Simulation summary

compound, symmetry, system, functional, remark, result
monoclinic Ag₂Sb₂SeS₅, Cm, at 3 gigapascals, rMS-RPBEl, -, computed energy gap 0.0 eV
trigonal InAl₅PAs₅, P3m1, -, SevenNet-0 (machine-learned potential), without LO-TO splitting, maximum zone-center phonon frequency (no LO-TO splitting) 346 cm^-1
orthorhombic Fe₄CoNi₃, Fmm2, -, SevenNet-l3i5 (machine-learned potential), not the ground state, Debye temperature from elastic constants 352.0 K
tetragonal TiFeN, P4/nmm, -, HSE06, -, frequency of the lowest Γ-point optical mode (negative values denote imaginary frequencies) 158.0 cm^-1
monoclinic Hf₂MnSe₄, C2/m, -, SevenNet-l3i5 (machine-learned potential), -, enthalpy of formation -1.1 eV per atom
Fe3Al2Ge, P-3m1, -, PBEsol, -, total magnetic moment per atom 0.2 Bohr magnetons per atom
tetragonal La₂Ir₃NiP₄, P4̄m2, sheared by +3.6% between the [110] and [001] axes, PBEsol, -, D(E) averaged from about 0.2 eV below to about 0.2 eV above EF 0.570 states/eV per atom; ΔE vs. the undeformed cell 6.228 meV/atom; shearing stress (τ) 3.341 GPa
LiNbO3-type ZnGeO3, R3c, at 1.5 GPa, r²SCAN, -, "computed direct gap Eg,dir 2.453 eV"